Task: estimate the r2SCAN result for PdSm4O7 [C2/m] (remark: 4f levels left out).
Answer: calculated VBM–CBM gap 0.83 eV

Q: What does HSE06 give for Ba2AsBr [R-3m]?
A: The calculated VBM–CBM gap is 1.78 eV.